Calculated properties

* Mg2CaNSb [P4/mmm]: AM05 cell volume per atom 19 Å³/atom
* In2Co2LaB [P4/mmm]: DFT (PBEsol) cell volume per atom 17 Å³/atom